- SnSiO4 (space group C2), -2% uniaxial strain along [001]: HSE06@PBE calculated band gap 4.7 eV
- ordered Hf0.5Zr0.5O2 (space group No. 7), -1.6% equibiaxial strain in (001): PBEsol energy relative to the unstrained cell 7.655 meV/atom, mean in-plane stress, positive in tension -6.550 GPa
- MoReS2Se2 (space group No. 187): r2SCAN+D3(BJ) density of states within about 0.2 eV of the Fermi level 0.407 states/eV per atom
- ordered InSe0.5S0.5 (space group No. 164): PBE+D3(BJ) lowest optical phonon at the zone centre (negative if imaginary) 20.62 cm⁻¹
- LiVP3O10H (space group No. 5): HSEsol net magnetic moment 0.1 μB/atom
- MgCdSn4O6 (space group No. 156): PBEsol density 5.831 g/cm³, mean distance to the nearest neighbour 2.178 Å, lattice constant a 3.391 Å, lattice constant c 20.23 Å, mean distance from the Sn site to its 4 nearest neighbours 2.329 Å
- ordered WSe1.25Te0.75 (space group No. 8), +5.4% shear deformation between [100] and [010]: PET-MAD-S 1.6+D3(BJ) (machine-learned potential) energy relative to the unstrained cell 2.186 meV/atom, shear stress 0.523 GPa
- WTiV2Si4 (space group No. 25), -0.75% equibiaxial strain in (100): PBEsol density of states within about 0.2 eV of the Fermi level 0.477 states/eV per atom, energy relative to the unstrained cell 1.076 meV/atom, mean in-plane stress, positive in tension -1.595 GPa